{"formula": "the gas-phase dissociative ionization e⁻ + Co(SiCl3)(CO)3 → Co(SiCl3)(CO)2⁺ + CO + 2 e⁻", "xc": "B2GP-PLYP-D3(BJ)//ωB97X-D3(BJ)", "remark": "not checked against measurements; the double hybrid and the other functionals disagree; spin-contaminated", "thermodynamic energy threshold E_thr at 0 K [eV]": 10.11}
{"formula": "dissociative electron ionisation of isolated NiCl(OH) (products: NiCl, OH⁺, 2 e⁻)", "xc": "PBE0-D3(BJ)//ωB97X-D3(BJ)", "remark": "not checked against measurements", "thermodynamic energy threshold E_thr at 0 K [eV]": 16.70}
{"formula": "dissociative electron ionisation of isolated La(SiH₃)Cl₂ (products: LaCl₂, SiH₃⁺, 2 e⁻)", "xc": "B2GP-PLYP-D3(BJ)//ωB97X-D3(BJ)", "remark": "not checked against measurements", "thermodynamic energy threshold E_thr at 0 K [eV]": 10.33}
{"formula": "the gas-phase dissociative ionization e⁻ + XeF2 → XeF⁺ + F + 2 e⁻", "xc": "PBE0-D3(BJ)//ωB97X-D3(BJ)", "remark": "not checked against measurements", "thermodynamic energy threshold E_thr at 0 K [eV]": 12.84}
{"formula": "the gas-phase ion-pair formation e⁻ + V(OH) → V⁺ + OH⁻ + e⁻", "xc": "B2GP-PLYP-D3(BJ)//ωB97X-D3(BJ)", "remark": "not checked against measurements", "thermodynamic energy threshold E_thr at 0 K [eV]": 9.19}
{"formula": "dissociative attachment process e + ZrHCl₂ → Cl⁻ + ZrHCl in the gas phase", "xc": "ωB97M-V//ωB97X-D3(BJ)", "remark": "not checked against measurements", "thermodynamic energy threshold E_thr at 0 K [eV]": 1.76}
{"formula": "dissociative electron ionisation of an isolated AsOCl₃ molecule into AsOCl₂⁺, atomic chlorine and 2 outgoing electrons", "xc": "ωB97M-V//ωB97X-D3(BJ)", "remark": "not checked against measurements", "thermodynamic energy threshold E_thr at 0 K [eV]": 12.43}
{"formula": "gas-phase ion-pair formation e⁻ + AlH(NMe3) → Al(NMe3)⁺ + H⁻ + e⁻", "xc": "ωB97M-V//ωB97X-D3(BJ)", "remark": "not checked against measurements", "thermodynamic energy threshold E_thr at 0 K [eV]": 6.85}
{"formula": "the gas-phase dissociative ionization e⁻ + GaMeBr → GaMe⁺ + Br + 2 e⁻", "xc": "ωB97M-V//ωB97X-D3(BJ)", "remark": "not checked against measurements", "thermodynamic energy threshold E_thr at 0 K [eV]": 10.06}
{"formula": "gas-phase dissociative ionization e⁻ + SiHEt → SiEt + H⁺ + 2 e⁻", "xc": "CCSD(T)//ωB97X-D3(BJ)", "remark": "not checked against measurements", "thermodynamic energy threshold E_thr at 0 K [eV]": 16.79}
{"formula": "dissociative attachment process e + WF(OH) → F⁻ + W(OH) in the gas phase", "xc": "PBE0-D3(BJ)//ωB97X-D3(BJ)", "remark": "not checked against measurements; a ground state's spin is unsure", "thermodynamic energy threshold E_thr at 0 K [eV]": 3.01}
{"formula": "the gas-phase ion-pair formation e⁻ + Ir(OMe) → Ir⁻ + OCH3⁺ (rearranged) + e⁻", "xc": "ωB97M-V//ωB97X-D3(BJ)", "remark": "not checked against measurements", "thermodynamic energy threshold E_thr at 0 K [eV]": 8.57}
{"formula": "gas-phase dissociative electron attachment e⁻ + MoCl4(NCMe)2 → MoCl3(NCMe)2 + Cl⁻", "case": "NCMe: acetonitrile", "xc": "r2SCAN-D4//ωB97X-D3(BJ)", "remark": "not checked against measurements", "thermodynamic energy threshold E_thr at 0 K [eV]": -0.49}
{"formula": "gas-phase dissociative electron attachment e⁻ + Ru(allyl) → Ru⁻ + allyl", "xc": "r2SCAN-D4//ωB97X-D3(BJ)", "remark": "not checked against measurements; an atom's spin-orbit lowering may be too small", "thermodynamic energy threshold E_thr at 0 K [eV]": 1.82}
{"formula": "dissociative electron ionisation of isolated CF₃CH₂ (products: CF₃, CH₂⁺, 2 e⁻)", "case": "parent molecule: 2,2,2-trifluoroethyl radical", "xc": "B2GP-PLYP-D3(BJ)//ωB97X-D3(BJ)", "remark": "not checked against measurements", "thermodynamic energy threshold E_thr at 0 K [eV]": 14.77}
{"formula": "gas-phase ion-pair formation e⁻ + BCl(NEtMe) → B(NEtMe)⁺ + Cl⁻ + e⁻", "xc": "ωB97M-V//ωB97X-D3(BJ)", "remark": "not checked against measurements", "thermodynamic energy threshold E_thr at 0 K [eV]": 8.17}